Simulation summary

crystal & symmetry & system & functional & remark & result \\
\hline
(010)-oriented 180° domain boundary in polar orthorhombic HfO2, space group Pca2_1 & - & with the tetragonal pattern kept and the polar layers shifted by half a cell, at +1% biaxial strain across the polar axis & r2SCAN+rVV10 & not checked against measurements & wall energy 368.9 mJ/m²; barrier for the whole wall to move one step (with oxygen staying in its cation tetrahedron) 35.4 mJ/m²; change in polarization across the wall (with oxygen staying in its cation tetrahedron) 101.3 μC/cm²; expansion across the wall 8 pm \\
reaction Ir(acac)2* → Ir(acac)* + acac* on Si-terminated IrSi(011) (axes b < a < c) & - & acac: acetylacetonate & harmonic transition-state theory on r2SCAN+rVV10//rev-vdW-DF2 & the same calculation in rev-vdW-DF2 missed its lab check on barriers & log10 of the forward rate constant in s⁻¹ (200 °C) 6.0; log10 of the forward rate constant in s⁻¹ (300 °C) 7.2; log10 of the forward rate constant in s⁻¹ (400 °C) 8.1; log10 of the backward rate constant in s⁻¹ (300 °C, per site at unit coverages) 4.3 \\
reaction TiCpCl2* + AlH(CH3)2Cl* → Ti(CH3)CpCl2* + AlH(CH3)Cl* on Al-terminated Al3Ti(110) & - & - & harmonic transition-state theory on r2SCAN+rVV10//rev-vdW-DF2 & the same calculation in rev-vdW-DF2 missed its lab check on barriers; may include the slab's own magnetism; a much lower path may exist & log10 of the forward rate constant in s⁻¹ (200 °C, per site at unit coverages) -11.0; log10 of the forward rate constant in s⁻¹ (300 °C, per site at unit coverages) -6.8; log10 of the forward rate constant in s⁻¹ (400 °C, per site at unit coverages) -3.9; log10 of the backward rate constant in s⁻¹ (300 °C, per site at unit coverages) 0.3 \\
a-Si3N4 with 4.3 NH2/nm² and 4.3 NH/nm² & - & reaction N-H* + HfCl4 → N-HfCl3* + HCl at a full inhibitor layer of butylamine (bound by BuNH2 → C4H11N*; 1.7 per nm²), less one molecule per cell,, 1.16 nm² cell, gas at 10 Pa & transition-state theory on r2SCAN+rVV10 & not checked against measurements; from a constrained structure, not a true saddle; its edge-sharing tetrahedra may be unusually reactive; one patch of a glass that a learned potential made; the products lie above the transition state; the slab has a lower form; with estimated vibrations & Arrhenius activation energy of the reaction from the adsorbed state (250 °C) 1.02 eV; log10 of the prefactor of the reaction from the adsorbed state in s⁻¹ (250 °C) 13.1; log10 of the rate constant of the reaction from the adsorbed state in s⁻¹ (250 °C) 3.3; log10 of the reaction probability per collision (250 °C) 0.0 \\
wet-etch step in which aqueous OH⁻ cleaves GeH3-H at the Ge-H bond & - & 3 further explicit waters, etchant at 1 mol/L, associative path & DLPNO-CCSD(T)/CBS//B3LYP-D4 plus ωB97M-V/SMD solvation & this method missed its lab check; the change with temperature is unreliable; rough, as its top isn't a saddle; ωB97M-V's barriers for Ge and SiGe are far above those from measured etch rates & log10 of the Eyring rate per bond in s⁻¹ (80 °C, 1 mol/L of etchant) -7.4 \\
wurtzite ZnO co-doped with Li (16.7% of cation sites) and In (16.7% of cation sites) & - & stress-free, one quasi-random Zn32Li8In8O48 cell & r²SCAN & not checked against measurements & lattice constant a 3.294 Å; lattice constant c 5.158 Å \\
W_In with added H near the a-Al2O3/a-In3GaZn2O8 interface & - & 2.5 Å into the amorphous In3GaZn2O8 from interface 1 & HSE & one site in one model; includes a wider rearrangement of the stack; its depth differs with its charge; not checked against measurements & passivation reaction energy (negative if exothermic) exchanging atoms with H2 molecules (Fermi level at mid-gap of amorphous In3GaZn2O8) -2.53 eV \\
(101)-oriented alpha-cristobalite SiO2 with 4.9 Q3 Si-OH surface sites per nm² & - & band of the twist of CH2 bonded to two C (one mode per cell) at the reacting site after the step O-H* + Si(nPr)Cl3 → O-Si(nPr)Cl2* + HCl, 1.6 nm² cell & rev-vdW-DF2 & not checked against measurements; the product may have lower forms & infrared intensity (per cell, field normal to the surface) 0.0 km/mol \\
adsorbate-free Ru (0001) facet & - & O atom (bonded to H and C, and to Ru of the surface) of intact adsorbed CF3COOH, coverage 0.99 per nm² & PBEsol ΔSCF on r2SCAN+rVV10 geometries & its lab check passed, but had no case like this & core-level O 1s binding energy (from the Fermi level, calibrated to one measured line) 532.57 eV \\
Si(110), with one H on each top Si atom & - & band of the Mo-Cl stretch of Cl bonded to Mo (mixed with the motion of the slab's own bonds; one mode per cell) at the reacting site after the step Si-H* + MoO2Cl2 → Si-MoO2Cl* + HCl, 1.3 nm² cell & GGA-PBEsol & the product may have lower forms & harmonic wavenumber 442 cm-1 \\
Ir single atom on defective free-standing 1H-MoS2 monolayer with a four-atom vacancy (1 Mo + 3 neighbouring S) cut from the upper side & - & - & RPBE on r2SCAN+rVV10 geometries & the same calculation in r2SCAN+rVV10 missed its lab check & binding energy (at its deepest site, against the free atom, positive if bound) 7.19 eV; energy relative to an adatom on the pristine sheet (at its deepest site) -4.75 eV \\
SiO adsorbate on Ni-terminated δ-Ni2Si(100) (lattice axes b < a < c) & - & - & rev-vdW-DF2 & - & shortest bond from adsorbate O to surface Si 1.77 Å; shortest bond from adsorbate O to surface Ni 2.13 Å; shortest bond from adsorbate Si to surface Ni 2.23 Å; shortest bond from adsorbate Si to surface Si 2.70 Å; O-Si bond length within the adsorbate 1.74 Å \\
ordered Hf0.5Zr0.5O2 & P21 & point defect Cu_Hf, an ordered alloy & HSE & this method missed its lab check on levels & zero phonon line (hole capture at charge -3) 3.99 eV; relaxation energy (hole capture at charge -3) 1.64 eV; mean phonon energy (hole capture at charge -3) 48 meV; lower bound on the Huang Rhys factor (hole capture at charge -3) 34.1; classical barrier to nonradiative capture (hole capture at charge -3) 0.85 eV; emission peak if radiative (hole capture at charge -3) 2.35 eV \\
the product complex of the gas-phase ligand exchange RhCl(CO)2 + AlI3 → RhI(CO)2 + AlClI2 & - & singlet & ωB97X-D3(BJ) & - & Rh-Cl distance (bond that the reaction breaks) 3.74 Å; Rh-Cl Mayer bond order (bond that the reaction breaks) 0.03; Al-I distance (bond that the reaction breaks) 2.57 Å; Al-I Mayer bond order (bond that the reaction breaks) 0.75; Rh-I distance (bond that the reaction forms) 2.66 Å; Rh-I Mayer bond order (bond that the reaction forms) 0.58 \\
formation of solid PtSi from PtCl2(CO)2(g) and 2 SiH4(g) with release of SiCl2(g), 2 CO(g) and 4 H2(g) & - & - & CCSD(T) with measured sublimation enthalpies and rev-vdW-DF2's formation energy of the solid & - & reaction enthalpy at 298 K -1.43 eV \\
HfN & Fm-3m & molybdenum diffusing by the vacancy mechanism, on Hf's site, paired with a vacancy of Hf & optB86b-vdW on r2SCAN geometries & the same calculation in r2SCAN missed its lab check & activation energy of diffusion at a fixed vacancy concentration 4.22 eV \\
CF on clean Cu(111) & - & coverage 1.14 per nm², intact & rev-vdW-DF2 & the same calculation in r2SCAN+rVV10 missed its lab check & adsorption energy (negative if bound) -3.40 eV \\
Mg/Zr co-doped rocksalt GaN with 8.33% Mg and 8.33% Zr on the cation sites & - & stress-free, one quasi-random Ga40Mg4Zr4N48 cell & r²SCAN & the same calculation in r2SCAN+rVV10 missed its lab check & energy relative to the wurtzite phase 679.6 meV per formula unit \\
Mo(110) (clean surface) & - & ordered monolayer of the phosphonic acid C12H11O3P (R-PO(OH)2 → RPO3H* + ½ H2, R = biphenyl-4-yl), 4.77 molecules per nm², 2 per cell & r2SCAN+rVV10 on rev-vdW-DF2 geometries & not checked against measurements & reaction energy per molecule (from the uncoated surface and the gas, negative if favourable) -3.85 eV; work function of the uncoated surface 4.76 eV \\
GaAs & - & point defect V_As, charge +2, spin 1/2, about C3v symmetry, nucleus: Ga with 3 As at 2.41 to 2.42 Å, with the most spin, mean of 3 alike & DD-PBE0 on HSE06 geometries & this charge is never the stable one; the isotropic part lacks core polarization & isotropic ⁶⁹Ga hyperfine coupling a 92.4 MHz; axial ⁶⁹Ga hyperfine coupling b (A∥ = a + 2b) 31.7 MHz \\
gas-phase dissociative ionization e⁻ + Hdmap → CH2NMe2⁺ + CH3CHOH + 2 e⁻ & - & parent molecule: 1-dimethylamino-2-propanol & CCSD(T)//ωB97X-D3(BJ) & - & thermochemical threshold energy at 0 K 8.90 eV \\
amorphous indium gallium zinc oxide with an atomic ratio of In:Ga:Zn = 1:2:1 & - & O atom (of a hydroxyl; neighbours Ga at 1.85 Å (which has 4 O), In at 2.11 Å (6 O); H at 1.003 Å; 1.0 Å from the defect) at interstitial H (charge +1; as a hydroxyl; nearest metals Ga at 2.5 Å, Ga at 2.5 Å, In at 2.6 Å, Ga at 2.9 Å and Ga at 3.3 Å), 1 eV broadening, energy scale calibrated to ZnO's measured peak & r2SCAN with half a core hole & not checked against measurements; a learned potential made the glass & peak cross-section of the O K-edge absorption (1st of 2 peaks) 0.64 Mb; peak cross-section of the O K-edge absorption (2nd of 2 peaks) 1.73 Mb \\
melt-quenched amorphous InGaZnO4 (quench rate 270 K/ps) & - & Ga atom (bonded to 4 O at 1.82 to 1.92 Å), defect-free, quenched sample 5 & HSE06 on r2SCAN geometries & such values missed their lab check; a learned potential made the glass & quadrupole coupling C_Q of ⁷¹Ga 17.1 MHz \\
wurtzite AlN co-doped with Zn (8.33% of cation sites) and Hf (8.33% of cation sites) & - & stress-free, one quasi-random Al40Zn4Hf4N48 cell & r2SCAN+rVV10 & - & mean Bader charge of Al 2.50 e; mean Bader charge of Zn 1.09 e; mean Bader charge of Hf 2.33 e; mean Bader charge of N -2.37 e \\